monoclinic hafnia, substitutional Lu on the Hf site, charge 0, spin 1/2, about C1 symmetry, nucleus: Hf with 7 O at 2.04 to 2.20 Å, 2.11 Å from the atom with the most spin
functional: hybrid DFT (HSE06)
remark: a lower, rearranged state exists; the isotropic part lacks core polarization
isotropic component of the ¹⁷⁷Hf hyperfine tensor: -19.9 MHz
¹⁷⁷Hf anisotropic hyperfine parameter b (A∥ = a + 2b): -0.77 MHz

ordered Hf<sub>0.5</sub>Zr<sub>0.5</sub>O<sub>2</sub> [Pc], Al–Al complex (Al<sub>Zr</sub>–Al<sub>Zr</sub>), polar orthorhombic phase, Hf and Zr in alternate (001) planes, charge -1, spin 1/2, about C1 symmetry, nucleus: Hf with 7 O at 2.06 to 2.33 Å, 3.48 Å from the atom with the most spin
functional: hybrid DFT (HSE06)
remark: this charge is never the stable one; the isotropic part lacks core polarization
isotropic component of the ¹⁷⁷Hf hyperfine tensor: -4.75 MHz
¹⁷⁷Hf anisotropic hyperfine parameter b (A∥ = a + 2b): 0.28 MHz